LAK on r²SCAN geometries run on amorphous InGaZnO4, O atom (bonded to 2 Ga and 1 Zn; 3.94 Å from the defect) at an O vacancy (charge 0; the missing O was bonded to 3 In and 1 Zn; nearest metals In at 1.5 Å, In at 2.0 Å, In at 2.4 Å, Zn at 2.5 Å and Zn at 3.1 Å) (remark: such values missed their lab check; a learned potential made the glass) finished: ¹⁷O quadrupole coupling constant (C_Q) = 3.44 MHz
LAK on r²SCAN geometries run on amorphous In-Ga-Zn oxide (In:Ga:Zn = 3:1:2), O atom (bonded to 3 In; 3.11 Å from the defect) at interstitial H (charge -1; as a hydroxyl; nearest metals In at 2.6 Å, In at 2.7 Å, In at 3.0 Å, In at 3.0 Å and In at 3.1 Å) (remark: such values missed their lab check; a learned potential made the glass; the structure isn't a minimum in HSE06; it may ionize in a larger cell; metals trap two of the electrons, and in HSE06 such forms are almost never as stable as charge +1; includes a lasting rearrangement of the glass) finished: ¹⁷O quadrupole coupling constant (C_Q) = -5.40 MHz
HSE06 on r²SCAN geometries run on amorphous InZnO_x (In/Zn = 1/1), O atom (bonded to 4 In at 2.14 to 2.36 Å), melt-quench model no. 1, without defects (remark: such values missed their lab check; a learned potential made the glass) finished: ¹⁷O quadrupole coupling constant (C_Q) = 2.92 MHz
r2SCAN run on In-Ga-Zn oxide (amorphous, 1:3:2 metal atomic ratio), O atom (bonded to 2 In, 1 Ga and 1 Zn; 3.79 Å from the defect) at an O vacancy holding one H (charge +1; as H on metal; the missing O was bonded to 1 In, 1 Ga and 1 Zn; nearest metals Zn at 1.7 Å, Ga at 2.0 Å, In at 2.6 Å, Ga at 3.1 Å and Ga at 3.2 Å) (remark: such values missed their lab check; a learned potential made the glass; the sign means little, as η is near 1) finished: ¹⁷O quadrupole coupling constant (C_Q) = 2.98 MHz, asymmetry parameter η of the electric field gradient tensor = 0.92